At the r2SCAN+rVV10//rev-vdW-DF2 level, SiHN(C(CH3)(NCH3))(CH3) adsorbed at the (111) facet of Ni (remark: the same calculation in rev-vdW-DF2 missed its lab check) shows a formation energy referenced to gas-phase CH4, NH3, SiH4 and H2 of 2.38 eV.
At the PBEsol ΔSCF on r2SCAN+rVV10 geometries level, a Si atom (bonded to N and 3 C; one of 2 alike) of intact adsorbed SiMe3(NHSiMe3) on clean (100) surface of silicon with p(2×2) ordering of buckled dimers (coverage 0.85 × 10¹⁴ cm⁻²) (remark: not checked against measurements; at best metastable, as a reacted form is lower) shows a core-level Si 2p3/2 binding-energy shift (relative to Si bonded to N and 3 C in gaseous SiMe3(NHSiMe3)) of 0.64 eV.
According to optB88-vdW//r2SCAN+rVV10, the reaction MoO2Cl2 → MoO2Cl* + Cl* at a full inhibitor layer of butylamine (bound by BuNH2 → C4H10N* + ½ H2; 5.6 per nm²) on bare TiN(100) (1.78 nm² cell) (remark: not checked against measurements; from a constrained structure, not a true saddle; the inhibitors move aside, over an unknown barrier; the top may be a constrained point on the way into the layer) has an energy of the transition state with respect to the separated reactants of -0.14 eV and a ΔETS, inhibited minus uninhibited surface, each at its best site of 3.34 eV.
According to RPBE, cubic Cu (Fm-3m) ([100] tensile test at a constant confining pressure of 8 GPa, other stresses relaxed, stress and strain measured from the hydrostatically compressed state) (remark: past the first instability in r2SCAN) has a Cauchy stress at 10% tensile strain of 10.6 GPa, a Cauchy stress at 12.5% tensile strain of 13.4 GPa, a Cauchy stress at 15% tensile strain of 16.2 GPa, a Cauchy stress at 17.5% tensile strain of 18.9 GPa, a Cauchy stress at 20% tensile strain of 21.3 GPa and a Cauchy stress at 22.5% tensile strain of 23.4 GPa.